DFT results

Ag2 Au1 Rb1 S2 (space group C2/c)
functional: DFT (r2SCAN)
electron effective mass m*: 0.43 m_0

Ga1 O3 Sn1 (space group P3̄1m)
functional: r2SCAN+D3(BJ)
electron effective mass m*: 0.26 m_0

Hf2 K1 La1 O6 (space group P4/mmm)
functional: DFT (r2SCAN)
remark: doubtful
electron effective mass m*: 0.62 m_0

sulphur dioxide (space group Aea2), at 1.5 GPa
functional: EV93
electron effective mass m*: 2.49 m_0

Al4 As4 B3 P3 (space group R3m)
functional: DFT (r2SCAN)
electron effective mass m*: 0.21 m_0

Mg2Zn3S5 (space group Imm2), +1% uniaxial strain along [010], other dimensions held
functional: DFT (PBEsol)
electron effective mass m*: 0.20 m_0

Ag1 Gd1 S2 (space group I4₁md)
functional: LDA+U
electron effective mass m*: 0.22 m_0

Al1 Ga1 K4 Li2 P4 (space group I222), at 8 GPa
functional: hybrid DFT (HSE06)
remark: doubtful
electron effective mass m*: 0.60 m_0

Ge1 Pt4 Si2 Sn1 Zr4 (space group Pm), +1.2% uniaxial strain along [001]
functional: hybrid DFT (HSE06)
remark: doubtful
electron effective mass m*: 0.91 m_0

Mg1 N1 O1 Sc1 (space group Pbcm)
functional: DFT (PBEsol)
electron effective mass m*: 0.61 m_0

trilithium phosphate (space group I4̄2m)
functional: r2SCAN+D4
electron effective mass m*: 0.62 m_0

ordered Zn₀.₅Hg₀.₅S (space group P3m1), at 2 GPa
functional: SCAN
electron effective mass m*: 0.10 m_0

Ag1 H5 Mg2 (space group Cmcm)
functional: vdW-DF2
electron effective mass m*: 0.69 m_0

Cs1 S2 Sc1 (space group P6₃/mmc), at 1.5 GPa
functional: r2SCAN+SOC
electron effective mass m*: 0.56 m_0

Fe1 Nb2 S6 (space group Cm), -0.8% uniaxial strain along [010]
functional: rVV10
remark: doubtful
electron effective mass m*: 1.11 m_0

Al1 B4 N5 (space group I4̄), -3% uniaxial strain along [001]
functional: TPSS
electron effective mass m*: 0.45 m_0

Br1 F1 Sn1 (space group P2₁/m)
functional: TASK
electron effective mass m*: 0.32 m_0

Ge2 I6 Sr1 (space group C2/m), +1% biaxial strain in the (001) plane
functional: rev-vdW-DF2
electron effective mass m*: 0.49 m_0

Li1 O6 Ti2 Y1 (space group R3), +0.5% uniaxial strain along [11-20]
functional: DFT (r2SCAN)
remark: doubtful
electron effective mass m*: 2.38 m_0

krypton (space group P6₃/mmc)
functional: DFT (LDA)
electron effective mass m*: 0.39 m_0
experiment: Kr (solid, Fm-3m): electron mass = 0.5 m_e (from Wannier series of methyl iodide impurity, impurity absorption spectra)

Ca4Zr3O10 (space group I4/mmm)
functional: DFT (r2SCAN)
electron effective mass m*: 0.55 m_0

Ga1 Lu1 O3 (space group R3m)
functional: DFT (PBEsol)
electron effective mass m*: 0.24 m_0

NaMg2AlSeS3 (space group Cm)
functional: hybrid DFT (HSE06)
electron effective mass m*: 0.27 m_0

KNN (space group Pmm2)
functional: DFT (PBEsol)
electron effective mass m*: 0.46 m_0